compound; space group; case; functional; remark; result
orthorhombic VSe; Cmcm; W_V, substituted fraction x = 1/16; hybrid DFT (HSE06); -; "calculated largest Eg near the Fermi energy 1.080 eV; calculated gap between the highest occupied and lowest unoccupied levels 1.080 eV; net spin magnetization integrated over the cell 1 Bohr magnetons; max. atomic spin moment ms 2.570 Bohr magnetons"
orthorhombic HfTi4Mo3Si8; Pmm2; -; DFT (r2SCAN); -; electronic density of states near the Fermi level (within about 0.4 eV) 0.515 states/eV per atom
monoclinic HfTaS2Se2; Cm; two-dimensional structure, 2 layers thick; DFT (LDA); -; electronic density of states near the Fermi level (within about 0.2 eV) 0.382 states/eV per atom
trigonal YAlSi2; P-3m1; -; DFT (r2SCAN); -; calculated bandgap energy 0.0 eV
Cs2VF6; Fm-3m; Fe substituting for V, 1 in 4; r²SCAN+rVV10; -; "net spin magnetization integrated over the cell 7 Bohr magnetons; max. atomic spin moment ms 4.147 Bohr magnetons"
orthorhombic BaHOBr; Pnma; Te_Br, substituted fraction x = 1/8; r²SCAN+D4; -; "net spin magnetization integrated over the cell 1 Bohr magnetons; max. atomic spin moment ms 0.565 Bohr magnetons"
cubic Fr2NiCl6; Fm-3m; -; DFT-PBEsol; doubtful; total (electronic + ionic) dielectric constant 6
Na5Cl4Br; C2/m; -; hybrid DFT (HSE06); -; volume 23 A^3/atom
hexagonal PtPd; P-6m2; (11-20) surface, film thickness 9.5 Å; DFT (r2SCAN); -; surface formation energy 1.9 J m-2
rhombohedral TiSe2; R-3m; two-dimensional structure, 3 layers thick; r²SCAN+D3(BJ); -; electronic density of states near the Fermi level (within about 0.2 eV) 0.232 states/eV per atom
trigonal Co10NiCu; P3m1; -; SevenNet-0 (machine-learned potential); -; bulk modulus 148 GPa
tetragonal Zr4PdAg; P4/mmm; -; DFT-PBEsol; -; electronic density of states near the Fermi level (within about 0.4 eV) 0.642 states/eV per atom
CuMnVO4; Cmcm; Sn substituting for V, 1 in 4; DFT-PBEsol; not the ground state; calculated gap between the highest occupied and lowest unoccupied levels 0.000 eV
NbAu4; -; film with its surfaces parallel to the (0001) planes, t_film ≈ 12 Å, surface ∥ parent {111}_cubic, outermost Au → Ni; DFT-PBEsol; -; electron work function 4.9 eV
tetragonal Mo4Cr; I4/m; (110) surface, film thickness 9.7 Å; DFT (r2SCAN); -; electron work function 4.0 eV
monoclinic Ba2MgO3; C2/c; (001) surface, film thickness 18.7 Å; rigid-ion Morse (force field); -; surface formation energy 0.9 J m-2
tetragonal K2CdSnS4; I-4; -; DFT-PBEsol; -; directionally averaged hole effective mass (harmonic mean) 0.786 m_e
In7P2Sb5; P1; Te substituting for Sb (site 5 of 5), 1 in 10; DFT (r2SCAN); -; "lattice parameter a 4.540 angstrom; unit-cell parameter b 7.832 angstrom; unit-cell edge length c 13.50 angstrom; average nearest-neighbor distance at the 4-coordinate dopant site 2.940 angstrom; relative change in volume per atom 1.292 %"
orthorhombic GaAl4AsSb4; Imm2; (010) surface, film thickness 10.7 Å; hybrid DFT (HSE06); -; calculated direct gap Eg,dir 1.446 eV
tetragonal SrGa2Al6; P4/mmm; neutral Al_Ga, supercell size: 36 atoms, reference: pure elements; DFT (LDA); doubtful: it includes the strain energy of another functional's geometry; E_form 0.4 eV
NbMo2Se4Te2; -; two-dimensional structure; DFT (r2SCAN); -; "lattice parameter a 3.359 angstrom; unit-cell parameter b 17.96 angstrom; thickness t measured between outermost atomic centres 3.849 angstrom"
monoclinic Co5Pd2; C2/m; -; MGGAC; -; "electronic density of states near the Fermi level (within about 0.2 eV) 0.741 states/eV per atom; degree of spin polarisation around EF -63.29 %; max. atomic spin moment ms 2.063 Bohr magnetons"
rock-salt GaTe; Fm-3m; Sb substituting for Ga, 1 in 16; hybrid DFT (HSE06); doubtful; substitutional energy 0.6 eV
monoclinic Sn8Si7C; Cm; neutral H_i, supercell size: 48 atoms, reference: pure elements; DFT (r2SCAN); doubtful: it includes the strain energy of another functional's geometry; E_form 1.7 eV
orthorhombic AlInS2; Pmn21; -; AM05; doubtful: it includes the strain energy of another functional's geometry; mixing enthalpy with respect to Pnnm InS and Pnnm AlS -6.935 meV atom⁻¹
Ba2MgAu6Si; R-3m; Pd substituting for Au, 1 in 18; DFT (r2SCAN); -; substitutional energy -0.2 eV
monoclinic MnRh2TeO8; P2/m; neutral Mn_Rh, supercell size: 24 atoms, reference: pure elements; hybrid DFT (HSE06); doubtful: it includes the strain energy of another functional's geometry; E_form -2.4 eV
cubic Cu3Sn; Pm-3m; (111) surface, film thickness 8.8 Å; DFT (LDA); doubtful: it includes the strain energy of another functional's geometry; surface formation energy 1.0 J m-2
trigonal InGa6AlN8; P3m1; neutral N_i, 48-atom simulation cell; HISS; -; "calculated largest Eg near the Fermi energy 2.069 eV; calculated gap between the highest occupied and lowest unoccupied levels 2.069 eV; net spin magnetization integrated over the cell 1 Bohr magnetons; max. atomic spin moment ms 0.346 Bohr magnetons"
trigonal In2GaAlAs4; P3m1; -; hybrid DFT (HSE06); -; "calculated largest Eg near the Fermi energy 0.739 eV; calculated gap between the highest occupied and lowest unoccupied levels 0.739 eV"
LaRh6Si3Sb; P-6m2; neutral Rh vacancy (4-fold site), 33-atom cell; DFT (r2SCAN); -; electronic density of states near the Fermi level (within about 0.4 eV) 0.402 states/eV per atom
rhombohedral VCoSi; R-3m; -; hybrid DFT (HSE06); -; "calculated largest Eg near the Fermi energy 0.584 eV; calculated gap between the highest occupied and lowest unoccupied levels 0.584 eV"